Simulation summary

compound; case; theory; remark; segregation energy from the fifth atomic layer to the top atomic layer (a covered site) (negative if favourable) [eV]; segregation energy from the fifth atomic layer to the top atomic layer (a threefold site) (negative if favourable) [eV]; segregation energy from the fifth atomic layer to the third atomic layer (negative if favourable) [eV]
H-passivated GaN(000-1); neutral P atom on N's site, H on three top atoms in four, 1.05 nm² cell; r2SCAN+rVV10; this method missed its lab check; -0.41; -1.99; -0.28